Task: estimate the HSE06@PBE result for fluorite-type SiO2.
Answer: calculated bandgap 3.65 eV
As measured, SiO2 (hexagonal, P3121) has a band gap of 8.9 eV (direct).